First-principles data

Compound & Space group & Functional & Result & lab value \\
\hline
Ta2Bi2O & Cmmm & r²SCAN+rVV10 & ρ$_{calc}$ 10.40 g/cc; decomposition energy ΔE$_{d}$ (compound minus competing phases) 272 meV/atom; atomisation energy per atom 5.55 eV atom⁻¹; DOS at the Fermi level 0.40 per eV per atom & - \\
orthorhombic CaPdO$_{3}$ & Cmcm, orthorhombic & r²SCAN & ρ$_{calc}$ 5.76 g/cc; atomisation energy per atom 4.62 eV atom⁻¹ & - \\
Cr6B & R-3m & r²SCAN & ρ$_{calc}$ 6.68 g/cc; decomposition energy ΔE$_{d}$ (compound minus competing phases) 271 meV/atom; atomisation energy per atom 3.72 eV atom⁻¹; DOS at the Fermi level 0.13 per eV per atom & - \\
monoclinic SnMo$_{2}$O$_{6}$ & P2$_{1}$/c, monoclinic & r²SCAN+U+rVV10 & ρ$_{calc}$ 6.44 g/cc; decomposition energy ΔE$_{d}$ (compound minus competing phases) 4 meV/atom; DOS at the Fermi level 0.06 per eV per atom & - \\
monoclinic Hf$_{3}$TiN$_{5}$ & Cm, monoclinic & r²SCAN & ρ$_{calc}$ 9.89 g/cc; decomposition energy ΔE$_{d}$ (compound minus competing phases) 48 meV/atom; atomisation energy per atom 7.14 eV atom⁻¹; DOS at the Fermi level 0.23 per eV per atom & - \\
orthorhombic Sb$_{4}$Se$_{5}$S & Pmn2$_{1}$, orthorhombic & r²SCAN+rVV10 & ρ$_{calc}$ 5.52 g/cc; decomposition energy ΔE$_{d}$ (compound minus competing phases) 1 meV/atom; atomisation energy per atom 3.07 eV atom⁻¹ & - \\
orthorhombic dicalcium cuprate & Immm, orthorhombic & r²SCAN+U & ρ$_{calc}$ 4.27 g/cc; decomposition energy ΔE$_{d}$ (compound minus competing phases) -4 meV/atom & density 4.28 g/cm³ (single crystal, directly measured density) \\
Al4SbAs3 & P-43m & r²SCAN+rVV10 & ρ$_{calc}$ 3.89 g/cc; decomposition energy ΔE$_{d}$ (compound minus competing phases) 30 meV/atom; atomisation energy per atom 3.85 eV atom⁻¹ & - \\
1T-SiTe2 & P-3m1 & r²SCAN+D4 & ρ$_{calc}$ 5.58 g/cc; decomposition energy ΔE$_{d}$ (compound minus competing phases) 131 meV/atom; DOS at the Fermi level 0.49 per eV per atom & SiTe2 (phase not stated): density 4.39 g/cm³ \\
monoclinic TiVSiO$_{5}$ & C2/c, monoclinic & r²SCAN+U & ρ$_{calc}$ 3.77 g/cc; decomposition energy ΔE$_{d}$ (compound minus competing phases) 17 meV/atom & - \\
orthorhombic Zn$_{2}$Sc$_{2}$O$_{5}$ & Pca2$_{1}$, orthorhombic & r²SCAN & ρ$_{calc}$ 4.83 g/cc; decomposition energy ΔE$_{d}$ (compound minus competing phases) 49 meV/atom; atomisation energy per atom 5.62 eV atom⁻¹ & - \\
Mg4HfN4 & P-3 & r²SCAN & ρ$_{calc}$ 5.08 g/cc; decomposition energy ΔE$_{d}$ (compound minus competing phases) 96 meV/atom; atomisation energy per atom 4.76 eV atom⁻¹ & - \\